Calculated properties

## Ti2Co3Ni [R-3m], substitutional Hf on the Ti site (Hf_Ti), 1 in every 8 substituted
r2SCAN meta-GGA results
unit-cell edge length a: 4.679 angstrom
unit cell dimension c: 11.98 angstrom
average distance from the impurity site to the 16 nearest atoms: 2.847 angstrom
volume change per atom: 5.592 %

## Ca2Au4Ga3Sn [C222], substitutional Cu on the Au site (Cu_Au) (site 3 of 3), 1 in every 12 substituted
GGA-PBEsol results
electronic density of states near the Fermi level (within about 0.4 eV): 0.398 states/eV per atom

## MgY2Ag [P4/mmm]
r2SCAN meta-GGA results
volume per atom: 25.7 Å³ per atom

## La2PdIn2 [C2/m], (1 1 0) face, thickness t = 11.2 Å
HSE06 hybrid DFT results
electronic density of states near the Fermi level (within about 0.2 eV): 0.601 states/eV per atom

## Cu2PS4 [I-42m]
rMS-RPBEl results
electronic density of states near the Fermi level (within about 0.2 eV): 0.950 states/eV per atom

## NbGa11Se18 [P1]
WC results
largest on-site spin moment: 1.139 μ_B

## Ti5Ge3 [P6_3/mcm], substitutional Cu on the Ge site (Cu_Ge), 1 in every 12 substituted
r2SCAN+rVV10 results
electronic density of states near the Fermi level (within about 0.4 eV): 0.684 states/eV per atom

## Ti2CrZn [P4/mmm]
vdW-DF2 results
remark: doubtful: it includes the strain energy of another functional's geometry
heat of formation: -0.11 eV/atom